cubic Cu [Fm-3m], foreign Co atom on the (111) crystal face, surface: unreconstructed (557), step type: A, terrace width: 12.4 Å, step length per Co: 7.6 Å, substitution site: mid-terrace Cu (top layer) by RPBE on rescaled PBEsol geometries -> magnetic moment of Co 1.6 μB